crystal & case & theory & remark & result \\
\hline
amorphous In-Zn oxide (In:Zn = 1:2) & Zn atom (neighbours O at 1.99, 2.00, 2.04, 2.10 and 2.29 Å; nearest metal Zn at 2.57 Å), defect-free, quenched sample 6 & HSE06 ΔSCF on r²SCAN geometries & not checked against measurements; a learned potential made the glass & core-level Zn 2p binding-energy shift (relative to its element's mean in the defect-free film) -0.01 eV \\
amorphous In-Ga-Zn-O (In:Ga:Zn = 1:1:2) & Zn atom (neighbours O at 1.97, 1.99 and 2.01 Å; H at 1.70 Å; nearest metal Zn at 2.60 Å; 1.7 Å from the defect) at an O vacancy with one H 4.8 Å away (charge -1; as H on metal; the missing O was bonded to 1 In and 2 Zn; the metals nearest to the vacant site are In at 1.4 Å, Zn at 2.0 Å, Zn at 2.5 Å, Zn at 3.1 Å and Zn at 3.3 Å) & HSE06 ΔSCF on r²SCAN geometries & not checked against measurements; a learned potential made the glass; metals trap two of the electrons, and in HSE06 such forms are almost never as stable as charge +1; without the cell's charged background, about 0.2 eV higher per unit of positive charge & core-level Zn 2p binding-energy shift (relative to its element's mean in the defect-free film) -0.01 eV \\
amorphous InGaZnO$_{4}$ with a low mass density of 5.24 g cm⁻³ & nearest metal to an H on metal at an O vacancy holding two H (charge 0) & LAK ΔSCF on r²SCAN geometries & not checked against measurements; a learned potential made the glass; most sites include a lasting rearrangement of the glass & core-level Zn 2p binding-energy shift (relative to its element's mean in the defect-free film, mean over 6 sites where that is Zn) 0.03 eV; core-level Zn 2p binding-energy shift (relative to its element's mean in the defect-free film, lowest of 6 sites where that is Zn) -0.27 eV; core-level Zn 2p binding-energy shift (relative to its element's mean in the defect-free film, highest of 6 sites where that is Zn) 0.63 eV; scatter (1σ) of the core-level Zn 2p binding-energy shift (over 6 sites where that is Zn) 0.33 eV \\
amorphous In-Ga-Zn-O (In:Ga:Zn = 1:2:1) & Zn atom (neighbours O at 1.86, 1.96, 1.97 and 2.11 Å; nearest metal Zn at 2.68 Å; 3.55 Å from the defect) at interstitial H (charge +1; as a hydroxyl; nearest metals Ga at 2.3 Å, In at 2.6 Å, Ga at 2.8 Å, Ga at 2.8 Å and Ga at 2.9 Å) & HSE06 ΔSCF on r²SCAN geometries & not checked against measurements; a learned potential made the glass; without the cell's charged background, about 0.2 eV higher per unit of positive charge & core-level Zn 2p binding-energy shift (relative to its element's mean in the defect-free film) 0.57 eV \\